DFT results

* ordered Hf0.25Zr0.25Ti0.5O2 (space group Cm), -2.4% isotropic strain within the (001) plane: r2SCAN mean electron mass 1.07 m_e